SOGGA predicts that monoclinic ordered Ru8Si0.5Ge0.5 (C2/m, no. 12) (remark: doubtful: it includes the strain energy of another functional's geometry) has an excess enthalpy over a mechanical mixture of I4/mmm Ru8Ge and I4/mmm Ru8Si of 0.498 meV per atom.